Calculated properties

Q: What does r2SCAN+SOC give for AuPt (space group P4/nmm, #129)?
A: The density of states within about 0.2 eV of the Fermi level is 0.675 states/eV per atom and the mean Fermi velocity is 4.791 10⁵ m/s.

Task: estimate the DFT (LDA) result for NaSrSCl (space group R3m).
Answer: volume 24.3 Å³/atom

Task: estimate the DFT-r2SCAN result for WHfSi2C4 (space group P3m1, #156).
Answer: volume 12.3 Å³/atom

Q: What does DFT-HSE06 give for Mo2N (space group P-31m, #162) (on the lattice of Ta2N)?
A: The lowest optical phonon at the zone centre (negative if imaginary) is 119.0 cm⁻¹.

Task: estimate the PET-OMat-S (machine-learned potential) result for Ga3ZnSr2 (space group Cm, #8).
Answer: volume 24.2 Å³/atom

Task: estimate the DFT-r2SCAN result for GeSi7 (space group P3m1, #156) (-0.5% biaxial strain in the (10-10) plane).
Answer: volume 20.2 Å³/atom

Q: What does HSE06+D3(BJ) give for ZrSSe (space group P-3m1)?
A: The theoretical smallest direct gap is 1.821 eV.

Q: What does GLLB-SC give for CdZnSrF6 (space group P312, #149) (remark: doubtful)?
A: The hole mass (harmonic mean over directions) is 6.625 m_e.

Task: estimate the DFT-PBEsol result for Fr2NbSeCl5 (space group I4mm).
Answer: mean electronic relative permittivity 3.623 and long-wavelength refractive index (mean over directions) 1.903

Q: What does SevenNet-0 (machine-learned potential) give for In2Ni3Ge (space group P6/mmm, #191)?
A: The volume is 16.5 Å³/atom.

Task: estimate the DFT-PBEsol result for AgSbSe (space group C2/m).
Answer: theoretical band gap 0.00 eV

Q: What does N12 give for SnSi2 (space group P3m1, #156) (+2.4% biaxial strain in the (0001) plane)?
A: The energy relative to the unstrained cell is 13.40 meV/atom and the mean in-plane stress, positive in tension is 3.637 GPa.